DFT results

In-Ga-O in the amorphous phase (In:Ga at. ratio 1:1), 36 Ga atoms, defect-free, quenched sample 8 by HSE06 on r²SCAN geometries (remark: such values missed their lab check; a learned potential made the glass) -> site-averaged absolute value of C_Q for ⁷¹Ga (all Ga sites) 17.7 MHz, mean gallium-71 quadrupolar coupling magnitude C_Q for the 20 atoms with 4 oxygen nearest neighbours 17.8 MHz, mean gallium-71 quadrupolar coupling magnitude C_Q for the 16 atoms with 5 oxygen nearest neighbours 17.6 MHz
the reaction NiCp(NO)* → Ni(cyclo[CCHCHCHCH])(NO)* + H* on Ni/Si-terminated NiSi(111) precovered with 7.8 Ni per nm², 1.16 nm² cell by rev-vdW-DF2 (remark: this method missed its lab check on clean surfaces' barriers; it binds differently on the clean surface) -> transition-state destabilisation relative to the clean surface, both energies referenced to the gas (positive = less stable) -1.40 eV